r2SCAN meta-GGA predicts that Cs2MgH4 (space group I4/mmm, #139) has a conduction-band effective mass parallel to the ab plane of 0.47 m_e and an electron effective mass along c of 0.45 m_e.
r2SCAN meta-GGA predicts that LiCm2HO3 (space group Immm, #71) has an a-axis electron effective mass of 0.45 m_e, an electron effective mass along b of 0.53 m_e and an electron effective mass along c of 1.3 m_e.
r2SCAN meta-GGA gives La2O2(CN2) (space group P6_3/mmc, #194) a conduction-band effective mass parallel to the ab plane of 1.5 m_e and an electron effective mass along c of 6.5 m_e.
r2SCAN meta-GGA gives PuO(CO3) (space group P6_3/mmc, #194) a conduction-band effective mass parallel to the ab plane of 31 m_e and an electron effective mass along c of 4.7 m_e.
r2SCAN meta-GGA gives PrP3O9 (space group C222_1, #20) an electron effective mass along c of 0.60 m_e, an a-axis electron effective mass of 0.71 m_e and an electron effective mass along b of 0.78 m_e.
r2SCAN+U predicts that ScV2O6 (space group Cm, #8) has an electron effective mass along b of 1.8 m_e, an effective electron mass at 12° to the a direction of 13 m_e and a me* at 12° from the ab-plane normal of 36 m_e.
r2SCAN meta-GGA gives Rb2PbU3O12 (space group R-3m, #166) a conduction-band effective mass parallel to the ab plane of 6.0 m_e and an electron effective mass along c of 5.8 m_e.
r2SCAN meta-GGA predicts that LaBiO2S (space group P3m1) has a conduction-band effective mass parallel to the ab plane of 0.62 m_e and an electron effective mass along c of 0.71 m_e.
r2SCAN meta-GGA gives K2Sc2TiS6 (space group C2/m, #12) an electron effective mass along b of 1.2 m_e, an effective electron mass at 3° to the a direction of 1.4 m_e and a me* at 3° from the ab-plane normal of 5.9 m_e.
r2SCAN+rVV10 predicts that KYS2 (space group R-3m) has a conduction-band effective mass parallel to the ab plane of 0.52 m_e and an electron effective mass along c of 0.73 m_e.
r2SCAN+rVV10 predicts that Tl3Pr2AcS6 (space group C2/m, #12) has an effective electron mass at 2° to the a direction of 0.65 m_e, an electron effective mass along b of 0.83 m_e and a me* at 2° from the ab-plane normal of 3.0 m_e.
r2SCAN+U predicts that Ba4Fe2PtO10 (space group Cmce, #64) has an electron effective mass along c of 2.5 m_e, an a-axis electron effective mass of 10 m_e and an electron effective mass along b of 12 m_e.
r2SCAN meta-GGA gives SrPtNpO6 (space group P-31c, #163) a conduction-band effective mass parallel to the ab plane of 4.9 m_e and an electron effective mass along c of 25 m_e.
r2SCAN meta-GGA gives Ti3O3N2 (space group Cm, #8) an electron effective mass along b of 0.46 m_e, a me* at 11° from the ab-plane normal of 1.7 m_e and an effective electron mass at 11° to the a direction of 7.1 m_e.
r2SCAN meta-GGA gives Sc4O4Se3 (space group Amm2, #38) an a-axis electron effective mass of 0.065 m_e, an electron effective mass along b of 2.7 m_e and an electron effective mass along c of 12 m_e.
r2SCAN+rVV10 predicts that PtTeICl (space group P21/m) has an effective electron mass at 13° to the a direction of 0.31 m_e, an electron effective mass along b of 0.40 m_e and a me* at 13° from the ab-plane normal of 0.57 m_e.
r2SCAN+rVV10 predicts that C12H32Cl2MgN4O6 (space group P-1, #2) has a me* at 21° from [10−1] of 2.5 m_e, a me* at 19° from [111] of 2.9 m_e and an electron effective mass me* (15° off the b-axis) of 3.6 m_e.
r2SCAN meta-GGA gives Cs3PbPu2O9 (space group Cm, #8) an electron effective mass along b of 4.0 m_e and an electron effective mass in a direction tilted 3 degrees from the c axis of 7.5 m_e.
r2SCAN+rVV10 predicts that AuBrF6 (space group P21) has an electron effective mass along b of 9.0 m_e, a me* at 3° from [101] of 10 m_e and a me* at 24° from [10−1] of 17 m_e.
r2SCAN+rVV10 predicts that C12H34Cl2N4O2P2Pt (space group P-1, #2) has a me* at 5° from [101] of 1.5 m_e, a me* at 16° from [1−1−1] of 3.7 m_e and a me* at 2° from [110] of 13 m_e.
r2SCAN meta-GGA gives ZrMo6S8 (space group R-3, #148) a conduction-band effective mass parallel to the ab plane of 2.5 m_e and an electron effective mass along c of 0.61 m_e.
r2SCAN meta-GGA predicts that CaMg3Si4O12 (space group C2, #5) has an electron effective mass along c of 0.45 m_e, an electron effective mass along b of 0.48 m_e and an electron effective mass m* parallel to the reciprocal axis a* of 0.49 m_e.
r2SCAN+rVV10 predicts that VHTe2 (space group R3m, #160) has a conduction-band effective mass parallel to the ab plane of 0.68 m_e and an electron effective mass along c of 1.0 m_e.
r2SCAN meta-GGA gives SrEu(OH)2I2 (space group Cm, #8) a me* at 15° from [10−1] of 0.35 m_e and an effective electron mass m*e (⊥ to that direction) of 0.32 m_e.
r2SCAN+rVV10 predicts that C13H6S12 (space group P-1, #2) has an effective electron mass at 4° to the a direction of 1.1 m_e and an effective mass of electrons (4° from the normal to the a–c plane) of 9.8 m_e.
r2SCAN meta-GGA predicts that AgAlP2S6 (space group Fdd2, #43) has an electron effective mass along c of 0.38 m_e, an electron effective mass along b of 2.5 m_e and an a-axis electron effective mass of 2.6 m_e.
r2SCAN meta-GGA gives hexagonal LiCdBO3 a conduction-band effective mass parallel to the ab plane of 0.55 m_e and an electron effective mass along c of 0.42 m_e.
r2SCAN+U predicts that FeGeSbO6 (space group P-31c, #163) has a conduction-band effective mass parallel to the ab plane of 5.2 m_e.
r2SCAN meta-GGA predicts that Mg8ZnN6 (space group P63/mcm) has a conduction-band effective mass parallel to the ab plane of 0.21 m_e and an electron effective mass along c of 0.19 m_e.
r2SCAN+rVV10 gives Rb2Y2Se3S (space group P3m1, #156) a conduction-band effective mass parallel to the ab plane of 0.52 m_e and an electron effective mass along c of 0.69 m_e.
r2SCAN+rVV10 gives C9H15NO8 (space group P2_1, #4) an a-axis electron effective mass of 1.2 m_e and an electron effective mass along b of 12 m_e.
r2SCAN+rVV10 predicts that Rb3CuBr5 (space group Ibam, #72) has an a-axis electron effective mass of 9.2 m_e and an electron effective mass along c of 13 m_e.